Relaxed structures from a DFT study of I on Sb's site in GaAlSb2 (P-4m2)

They can include metastable forms and reference structures, such as a clean host or a free molecule. Learned potentials proposed many of the starting structures, and made any amorphous part.

A periodic cell (Al12Ga12ISb23), relaxed in HSE06 with forces of up to 0.13 eV/Å left:
48
Lattice="-4.3383 -8.6766 -6.1288 4.3383 -8.6766 6.1288 -8.6766 4.3383 6.1288" pbc="T T T"
Al -6.624 -6.489 -2.966
Sb -2.216 -13.018 -1.6
Sb -6.502 -8.693 -1.523
Sb -2.179 -8.704 -1.54
Sb -6.479 -4.3 -1.51
Sb -2.147 -4.296 -1.48
Ga -4.343 -13 -0.007
Ga -4.332 -8.653 0.004
Ga 0 -8.743 0.001
Ga -8.681 -4.326 -0.02
Ga -4.317 -4.327 0.033
Ga 0.002 -4.434 0.117
Sb -4.301 -10.828 1.503
Sb -8.673 -6.494 1.507
Sb -4.338 -6.499 1.539
Sb -4.362 -2.155 1.545
Sb -0.037 -2.196 1.538
Sb -8.691 -2.145 1.511
I 0.004 -15.221 1.589
Sb 0.077 -10.858 1.601
Sb -0.013 -6.627 1.554
Al -6.482 -10.825 3.019
Al -10.869 -6.504 3.005
Al -2.152 -10.829 3.058
Al -6.519 -6.459 3.061
Al -2.174 -6.528 3.091
Al -2.176 -2.184 3.06
Al -6.533 -2.109 3.089
Al -10.737 -2.136 3.189
Sb -6.474 -8.659 4.565
Sb -2.198 -8.686 4.622
Sb -6.515 -4.298 4.594
Sb -2.175 -4.34 4.592
Sb -6.547 0.066 4.611
Sb -6.516 -12.861 4.656
Sb 2.179 -8.571 4.72
Ga -8.646 2.817 5.049
Ga -8.7 -8.428 5.952
Ga -0.021 -8.681 6.126
Ga -4.336 -4.332 6.111
Ga -4.369 0.007 6.119
Ga -4.348 -8.622 6.16
Sb -0.003 -6.5 7.634
Sb -4.334 -2.161 7.639
Sb -4.284 -6.453 7.67
Al -6.507 -2.22 9.179
Al -6.388 -6.397 9.307
Al -2.139 -6.371 9.265

A periodic cell (Al12Ga12ISb23, charge -1, net moment 1 μB), relaxed in HSE06 with forces of up to 0.12 eV/Å left:
48
Lattice="-4.3383 -8.6766 -6.1288 4.3383 -8.6766 6.1288 -8.6766 4.3383 6.1288" pbc="T T T"
I -4.371 -6.949 -4.343
Al -2.216 -10.831 -3.12
Al -6.64 -6.53 -2.916
Al -2.083 -6.5 -2.925
Sb -2.148 -12.973 -1.588
Sb -6.541 -8.719 -1.466
Sb -2.155 -8.708 -1.511
Sb -6.468 -4.294 -1.526
Sb -2.132 -4.269 -1.537
Ga -4.292 -12.991 -0.039
Ga 0.004 -8.733 0.029
Ga -4.328 -8.648 0.01
Ga -8.674 -4.312 -0.03
Ga -4.285 -4.307 -0.003
Ga -0.004 -4.395 0.101
Sb 0.063 -10.883 1.526
Sb -4.289 -10.828 1.499
Sb -0.005 -6.584 1.54
Sb -8.686 -6.474 1.511
Sb -4.325 -6.467 1.514
Sb -0.052 -2.153 1.517
Sb -8.718 -2.125 1.502
Sb -4.366 -2.15 1.539
Al -6.462 -10.781 3.02
Al -2.118 -10.818 3.032
Al -6.502 -6.425 3.033
Al -2.167 -6.519 3.08
Al 2.15 -6.505 3.074
Al -2.179 -2.178 3.063
Al -6.548 -2.094 3.076
Sb -6.483 -8.599 4.513
Sb -2.183 -8.683 4.617
Sb -6.523 -4.277 4.59
Sb -2.162 -4.337 4.593
Sb -6.541 0.082 4.607
Sb -6.514 -12.828 4.652
Sb 2.17 -8.56 4.701
Ga -8.659 2.836 5.014
Ga -8.64 -8.689 6.086
Ga -0.014 -8.662 6.136
Ga -4.369 -8.612 6.108
Ga -4.334 -4.319 6.1
Ga -4.39 -0.006 6.166
Sb 0.001 -6.478 7.644
Sb -4.298 -6.45 7.651
Sb -4.345 -2.176 7.671
Al -6.448 -6.364 9.246
Al -2.158 -6.346 9.261

A periodic cell (Al12Ga12ISb23, charge +1, net moment 1 μB), relaxed in HSE06:
48
Lattice="-4.3383 -8.6766 -6.1288 4.3383 -8.6766 6.1288 -8.6766 4.3383 6.1288" pbc="T T T"
Al -6.689 -6.483 -2.907
Sb -2.225 -13.061 -1.588
Sb -6.483 -8.72 -1.536
Sb -2.179 -8.739 -1.529
Sb -6.517 -4.3 -1.473
Sb -2.155 -4.295 -1.478
Ga -4.334 -8.684 0.016
Ga -8.716 -4.368 0.003
Ga -4.333 -4.353 0.033
Sb -4.338 -10.86 1.518
Sb -0.001 -10.812 1.545
Sb -8.672 -6.543 1.504
Sb -4.327 -6.523 1.529
Sb -0.006 -6.541 1.51
Sb -8.699 -2.182 1.497
Sb -4.347 -2.186 1.533
Sb -0.003 -2.223 1.498
I 0 -14.874 1.754
Al -6.52 -10.904 3.032
Al -10.852 -6.537 3.015
Al -6.507 -6.523 3.04
Al -2.16 -2.202 3.039
Al -2.185 -10.855 3.063
Al -2.158 -6.529 3.066
Al -6.526 -2.195 3.058
Al -10.676 -2.151 3.243
Sb -6.484 -13.072 4.54
Sb -6.464 -8.72 4.55
Sb 2.166 -8.734 4.535
Sb -2.161 -8.696 4.594
Sb -6.504 -4.366 4.577
Sb -2.169 -4.356 4.584
Sb -6.514 -0.025 4.574
Ga -8.69 -8.344 5.881
Ga -4.324 -8.677 6.123
Ga 0.031 -8.741 6.086
Ga -4.336 -4.357 6.105
Ga -8.661 -4.334 6.11
Ga -0.017 -4.339 6.128
Ga -8.648 -0.037 6.143
Ga -4.348 -0.023 6.097
Ga -8.665 4.227 6.051
Sb 0.025 -6.552 7.583
Sb -4.307 -6.522 7.627
Sb -4.337 -2.188 7.617
Al -6.501 -2.233 9.148
Al -2.13 -6.551 9.156
Al -6.47 -6.542 9.152

A periodic cell (Al12Ga12ISb23, charge -2), relaxed in HSE06:
48
Lattice="-4.3383 -8.6766 -6.1288 4.3383 -8.6766 6.1288 -8.6766 4.3383 6.1288" pbc="T T T"
I -4.457 -7.359 -4.094
Al -2.216 -10.881 -3.073
Al -2.121 -6.516 -2.961
Al -6.711 -6.541 -2.874
Sb -2.13 -4.254 -1.612
Sb -1.986 -12.973 -1.494
Sb -2.134 -8.71 -1.508
Sb -6.477 -4.269 -1.544
Sb -6.593 -8.727 -1.413
Ga -4.22 -12.978 -0.08
Ga -4.264 -4.264 -0.056
Ga -4.322 -8.636 -0.003
Ga -8.694 -4.275 -0.047
Ga 0.014 -8.776 0.052
Ga -0.015 -4.439 0.057
Sb 0.043 -11 1.404
Sb -4.273 -10.822 1.483
Sb 0.026 -6.601 1.533
Sb -8.699 -6.433 1.514
Sb -4.288 -6.415 1.46
Sb -0.05 -2.226 1.534
Sb -8.752 -2.072 1.465
Sb -4.378 -2.129 1.527
Al -2.07 -10.8 2.982
Al -6.426 -10.686 3.015
Al 2.129 -10.685 3.033
Al -6.459 -6.337 2.967
Al -2.147 -6.504 3.06
Al 2.152 -6.457 3.125
Al -2.193 -2.165 3.07
Al -6.575 -2.052 3.055
Sb -6.495 -8.477 4.442
Sb -2.162 -8.674 4.598
Sb -2.139 -4.329 4.591
Sb -6.523 -4.229 4.58
Sb -6.535 0.116 4.601
Sb -6.554 -12.72 4.679
Sb 2.156 -8.584 4.677
Ga -8.664 2.863 5.049
Ga -4.39 -8.564 6.029
Ga -0.013 -8.62 6.148
Ga -4.324 -4.293 6.094
Ga -4.423 -0.006 6.226
Ga -8.425 -9.138 6.285
Sb -4.33 -6.431 7.641
Sb -0.055 -6.434 7.665
Sb -4.347 -2.179 7.712
Al -2.238 -6.271 9.305

A periodic cell (Al12Ga12ISb23, charge +2), relaxed in DD-RSH-CAM:
48
Lattice="-4.3383 -8.6766 -6.1288 4.3383 -8.6766 6.1288 -8.6766 4.3383 6.1288" pbc="T T T"
Al -6.667 -6.518 -2.935
Sb -2.223 -13.038 -1.577
Sb -6.488 -8.72 -1.527
Sb -2.188 -8.722 -1.522
Sb -6.482 -4.316 -1.524
Sb -2.186 -4.312 -1.523
Ga -4.341 -8.674 0.033
Ga -8.663 -4.381 0.009
Ga -4.334 -4.363 0.035
Sb -4.34 -10.852 1.535
Sb -8.661 -6.542 1.521
Sb -0.006 -6.516 1.526
Sb -8.672 -2.188 1.495
Sb -4.363 -2.19 1.538
I 0.002 -15.188 1.58
Sb 0.004 -10.803 1.572
Sb -4.327 -6.52 1.553
Sb -0.011 -2.239 1.573
Al -6.528 -10.855 3.028
Al -10.818 -6.513 3.04
Al -2.189 -10.843 3.067
Al -6.507 -6.509 3.055
Al -2.157 -6.511 3.069
Al -6.526 -2.186 3.069
Al -2.205 -2.189 3.064
Al -10.686 -2.179 3.192
Sb -6.455 -13.02 4.548
Sb -6.447 -8.7 4.558
Sb -2.164 -8.681 4.578
Sb 2.121 -8.672 4.557
Sb -6.509 -4.355 4.576
Sb -2.168 -4.348 4.58
Sb -6.503 -0.009 4.568
Ga -8.671 -8.382 5.912
Ga -8.67 3.997 5.9
Ga -4.31 -8.671 6.138
Ga -0.018 -8.722 6.133
Ga -4.34 -4.352 6.104
Ga -8.664 -4.323 6.109
Ga -0.023 -4.322 6.134
Ga -8.66 -0.03 6.105
Ga -4.348 -0.016 6.112
Sb -4.313 -6.505 7.643
Sb 0.011 -6.523 7.613
Sb -4.333 -2.187 7.625
Al -6.489 -2.179 9.143
Al -6.466 -6.518 9.169
Al -2.15 -6.534 9.171

A periodic cell (Al12Ga12ISb23, charge +1, net moment 1 μB), relaxed in DD-RSH-CAM:
48
Lattice="-4.3383 -8.6766 -6.1288 4.3383 -8.6766 6.1288 -8.6766 4.3383 6.1288" pbc="T T T"
Al -6.622 -6.486 -2.961
Sb -2.222 -13.021 -1.589
Sb -6.492 -8.687 -1.529
Sb -2.181 -8.691 -1.54
Sb -6.482 -4.299 -1.511
Sb -2.162 -4.282 -1.497
Ga -4.331 -8.668 0.013
Ga -8.654 -4.347 0.028
Ga -4.324 -4.346 0.037
Ga 0.007 -4.413 0.056
Sb -4.321 -10.841 1.517
Sb -0.014 -6.594 1.532
Sb -8.661 -6.522 1.523
Sb -4.328 -6.516 1.546
Sb -8.689 -2.157 1.523
I 0.005 -15.209 1.58
Sb 0.019 -10.867 1.572
Sb -4.367 -2.177 1.554
Sb -0.021 -2.248 1.587
Al -6.505 -10.807 3.019
Al -10.831 -6.495 3.033
Al -2.177 -10.828 3.068
Al -6.504 -6.48 3.063
Al -2.163 -6.514 3.081
Al -2.199 -2.172 3.073
Al -6.533 -2.136 3.096
Al -10.737 -2.13 3.186
Sb -6.419 -12.938 4.559
Sb -6.461 -8.669 4.577
Sb -2.18 -8.675 4.607
Sb 2.1 -8.627 4.577
Sb -6.511 -4.324 4.592
Sb -2.178 -4.338 4.587
Sb -6.531 0.044 4.597
Ga -8.658 3.342 5.415
Ga -8.695 -8.465 5.953
Ga -0.021 -8.71 6.145
Ga -8.674 -4.391 6.12
Ga -4.339 -4.352 6.119
Ga -0.018 -4.327 6.125
Ga -4.355 0 6.107
Ga -4.326 -8.643 6.163
Sb 0.02 -6.517 7.62
Sb -4.331 -2.169 7.627
Sb -4.301 -6.48 7.683
Al -6.499 -2.171 9.142
Al -6.463 -6.462 9.212
Al -2.124 -6.453 9.212

A periodic cell (Al12Ga12ISb23), relaxed in DD-RSH-CAM:
48
Lattice="-4.3383 -8.6766 -6.1288 4.3383 -8.6766 6.1288 -8.6766 4.3383 6.1288" pbc="T T T"
Al -6.613 -6.49 -2.974
Sb -2.215 -13.02 -1.607
Sb -2.18 -8.701 -1.55
Sb -6.502 -8.69 -1.53
Sb -6.479 -4.301 -1.517
Sb -2.145 -4.294 -1.489
Ga -4.341 -13.001 -0.007
Ga -0.002 -8.751 0.001
Ga -4.332 -8.652 0.003
Ga -8.684 -4.328 -0.021
Ga -4.316 -4.329 0.032
Ga 0.002 -4.428 0.123
Sb -4.301 -10.828 1.507
Sb -8.673 -6.496 1.512
Sb -4.338 -6.5 1.547
Sb -0.039 -2.177 1.545
Sb -8.695 -2.147 1.515
I 0.003 -15.249 1.572
Sb 0.08 -10.869 1.609
Sb -0.015 -6.631 1.559
Sb -4.363 -2.156 1.551
Al -6.483 -10.822 3.018
Al -10.869 -6.504 3.005
Al -2.151 -10.829 3.056
Al -6.52 -6.461 3.063
Al -2.174 -6.528 3.093
Al -2.177 -2.182 3.061
Al -6.535 -2.107 3.089
Al -10.749 -2.134 3.18
Sb -6.475 -8.661 4.562
Sb -2.197 -8.687 4.618
Sb -6.517 -4.297 4.588
Sb -2.175 -4.339 4.586
Sb -6.551 0.071 4.603
Sb -6.53 -12.849 4.661
Sb 2.196 -8.561 4.729
Ga -8.643 2.815 5.05
Ga -8.702 -8.447 5.96
Ga -0.016 -8.683 6.125
Ga -4.336 -4.334 6.11
Ga -4.37 0.005 6.116
Ga -4.348 -8.621 6.163
Sb 0.001 -6.501 7.639
Sb -4.335 -2.162 7.643
Sb -4.282 -6.451 7.682
Al -6.506 -2.22 9.179
Al -6.39 -6.389 9.311
Al -2.133 -6.361 9.269

A periodic cell (Al12Ga12ISb23, charge -1, net moment 1 μB), relaxed in DD-RSH-CAM:
48
Lattice="-4.3383 -8.6766 -6.1288 4.3383 -8.6766 6.1288 -8.6766 4.3383 6.1288" pbc="T T T"
I -4.375 -6.962 -4.364
Al -2.216 -10.831 -3.118
Al -6.63 -6.53 -2.924
Al -2.096 -6.498 -2.934
Sb -2.14 -12.974 -1.59
Sb -2.128 -4.266 -1.55
Sb -6.541 -8.717 -1.472
Sb -2.158 -8.705 -1.52
Sb -6.466 -4.295 -1.534
Ga -4.289 -12.992 -0.039
Ga 0.001 -8.743 0.029
Ga -4.328 -8.647 0.01
Ga -8.676 -4.314 -0.031
Ga -4.281 -4.308 -0.006
Ga -0.003 -4.389 0.106
Sb 0.065 -10.898 1.532
Sb -4.29 -10.829 1.505
Sb -0.005 -6.588 1.544
Sb -8.688 -6.475 1.516
Sb -4.326 -6.466 1.523
Sb -4.368 -2.153 1.546
Sb -8.723 -2.126 1.506
Sb -0.053 -2.133 1.524
Al -6.463 -10.78 3.019
Al -2.118 -10.818 3.031
Al -6.505 -6.425 3.035
Al -2.166 -6.52 3.082
Al 2.151 -6.504 3.075
Al -2.18 -2.176 3.064
Al -6.552 -2.092 3.076
Sb -6.486 -8.601 4.509
Sb -2.182 -8.685 4.613
Sb -6.525 -4.276 4.585
Sb -2.16 -4.337 4.587
Sb -6.543 0.087 4.599
Sb -6.53 -12.817 4.659
Sb 2.185 -8.55 4.71
Ga -8.657 2.835 5.015
Ga -8.636 -8.709 6.093
Ga -0.01 -8.664 6.138
Ga -4.37 -8.611 6.111
Ga -4.333 -4.321 6.098
Ga -4.392 -0.008 6.166
Sb 0.004 -6.478 7.649
Sb -4.296 -6.449 7.662
Sb -4.346 -2.18 7.677
Al -6.449 -6.356 9.249
Al -2.153 -6.336 9.265

A periodic cell (Al12Ga12ISb23, charge +1, net moment 1 μB), relaxed in DD-RSH-CAM:
48
Lattice="-4.3383 -8.6766 -6.1288 4.3383 -8.6766 6.1288 -8.6766 4.3383 6.1288" pbc="T T T"
Al -6.684 -6.483 -2.911
Sb -2.227 -13.065 -1.593
Sb -6.48 -8.719 -1.545
Sb -2.18 -8.739 -1.536
Sb -6.515 -4.3 -1.48
Sb -2.158 -4.295 -1.485
Ga -4.333 -8.683 0.017
Ga -8.714 -4.369 0.004
Ga -4.333 -4.353 0.035
Sb -4.339 -10.86 1.525
Sb -8.672 -6.545 1.509
Sb -4.328 -6.523 1.537
Sb -0.008 -6.539 1.512
Sb -8.702 -2.181 1.501
Sb -4.35 -2.186 1.54
Sb -0.002 -2.213 1.507
Sb 0.001 -10.819 1.555
I -0.001 -14.885 1.748
Al -6.521 -10.903 3.032
Al -10.85 -6.539 3.017
Al -6.509 -6.526 3.042
Al -2.162 -2.201 3.038
Al -2.186 -10.855 3.063
Al -2.158 -6.528 3.066
Al -6.529 -2.195 3.058
Al -10.683 -2.152 3.239
Sb -6.485 -13.069 4.537
Sb -6.463 -8.723 4.546
Sb 2.17 -8.729 4.532
Sb -2.16 -8.695 4.588
Sb -6.504 -4.368 4.571
Sb -2.168 -4.355 4.578
Sb -6.515 -0.024 4.567
Ga -8.691 -8.352 5.884
Ga -4.323 -8.677 6.123
Ga 0.033 -8.742 6.087
Ga -4.336 -4.356 6.104
Ga -8.661 -4.339 6.112
Ga -0.017 -4.339 6.13
Ga -8.65 -0.031 6.142
Ga -4.346 -0.023 6.094
Ga -8.663 4.236 6.053
Sb 0.026 -6.553 7.588
Sb -4.305 -6.521 7.633
Sb -4.337 -2.186 7.622
Al -6.502 -2.233 9.145
Al -6.466 -6.539 9.154
Al -2.13 -6.549 9.157

A periodic cell (Al12Ga12ISb23, charge -2), relaxed in DD-RSH-CAM:
48
Lattice="-4.3383 -8.6766 -6.1288 4.3383 -8.6766 6.1288 -8.6766 4.3383 6.1288" pbc="T T T"
I -4.463 -7.375 -4.112
Al -2.215 -10.881 -3.068
Al -2.135 -6.515 -2.973
Al -6.704 -6.541 -2.881
Sb -6.476 -4.269 -1.553
Sb -2.125 -4.251 -1.63
Sb -1.965 -12.971 -1.488
Sb -2.134 -8.706 -1.515
Sb -6.596 -8.726 -1.416
Ga -4.212 -12.978 -0.083
Ga -4.258 -4.263 -0.061
Ga -4.323 -8.635 -0.004
Ga -8.698 -4.277 -0.05
Ga 0.013 -8.788 0.054
Ga -0.015 -4.435 0.057
Sb 0.043 -11.025 1.401
Sb -4.275 -10.823 1.489
Sb 0.029 -6.605 1.537
Sb -8.702 -6.433 1.519
Sb -4.287 -6.413 1.466
Sb -0.05 -2.211 1.542
Sb -8.758 -2.072 1.467
Sb -4.38 -2.133 1.534
Al -2.068 -10.801 2.978
Al -6.428 -10.683 3.018
Al 2.126 -10.676 3.032
Al -6.461 -6.333 2.966
Al -2.146 -6.505 3.061
Al 2.154 -6.452 3.129
Al -2.195 -2.162 3.071
Al -6.58 -2.049 3.054
Sb -6.506 -8.473 4.439
Sb -2.162 -8.677 4.594
Sb -2.135 -4.329 4.586
Sb -6.525 -4.226 4.576
Sb -6.535 0.124 4.591
Sb -6.574 -12.706 4.69
Sb 2.167 -8.575 4.683
Ga -8.664 2.861 5.051
Ga -4.394 -8.563 6.029
Ga -4.322 -4.297 6.093
Ga -0.01 -8.621 6.152
Ga -4.428 -0.01 6.23
Ga -8.414 -9.167 6.29
Sb -4.328 -6.432 7.652
Sb -0.054 -6.432 7.669
Sb -4.347 -2.185 7.721
Al -2.233 -6.258 9.309

A periodic cell (Al12Ga12ISb23, charge +1, atomic moments summing to 0.4 μB), relaxed in r2SCAN+rVV10:
48
Lattice="-4.3383 -8.6766 -6.1288 4.3383 -8.6766 6.1288 -8.6766 4.3383 6.1288" pbc="T T T"
Al -6.631 -6.483 -2.953
Sb -2.234 -13.018 -1.576
Sb -6.494 -8.687 -1.516
Sb -2.181 -8.691 -1.531
Sb -6.484 -4.292 -1.497
Sb -2.172 -4.285 -1.487
Ga -4.332 -8.666 0.013
Ga -8.661 -4.356 0.024
Ga -0.001 -4.411 0.047
Ga -4.329 -4.341 0.041
Sb -4.327 -10.833 1.515
Sb -0.021 -6.584 1.524
Sb -8.67 -6.529 1.508
Sb -4.331 -6.516 1.536
Sb -8.691 -2.167 1.51
Sb -4.369 -2.167 1.54
I -0.007 -15.202 1.577
Sb 0.02 -10.857 1.555
Sb -0.03 -2.25 1.57
Al -6.516 -10.816 3.027
Al -10.84 -6.495 3.03
Al -2.178 -10.826 3.066
Al -6.512 -6.482 3.058
Al -2.168 -6.513 3.081
Al -2.2 -2.173 3.074
Al -6.534 -2.146 3.089
Al -10.739 -2.131 3.183
Sb -6.43 -12.95 4.57
Sb -6.47 -8.669 4.587
Sb -2.189 -8.673 4.618
Sb 2.09 -8.628 4.588
Sb -6.517 -4.329 4.601
Sb -2.179 -4.337 4.595
Sb -6.535 0.031 4.606
Ga -8.673 3.352 5.416
Ga -8.702 -8.448 5.946
Ga -0.03 -8.696 6.145
Ga -8.678 -4.377 6.123
Ga -4.342 -4.356 6.117
Ga -0.029 -4.32 6.133
Ga -4.359 -0.007 6.107
Ga -4.334 -8.651 6.157
Sb 0.011 -6.511 7.619
Sb -4.338 -2.177 7.62
Sb -4.313 -6.487 7.664
Al -6.505 -2.168 9.147
Al -6.47 -6.465 9.211
Al -2.142 -6.466 9.212
